| crystal | symmetry | theory | result |
|---|---|---|---|
| monoclinic CsBr$_{2}$F$_{7}$ | P2$_{1}$/c | r2SCAN | electrons per atom (filled shells, Cs 5p) 6.0; band centre from the valence band top (filled shells, Cs 5p) -5.14 eV; electrons per atom (filled shells, Br 4p) 3.3; band centre from the valence band top (filled shells, Br 4p) -3.91 eV; electrons per atom (filled shells, F 2p) 5.4; band centre from the valence band top (filled shells, F 2p) -3.09 eV |
| orthorhombic Ho$_{2}$Au | Pnma | r2SCAN | electrons per atom (filled shells, Ho 5d) 2.2; band centre from the Fermi level (filled shells, Ho 5d) -1.80 eV; electrons per atom (filled shells, Au 5d) 9.4; band centre from the Fermi level (filled shells, Au 5d) -5.21 eV |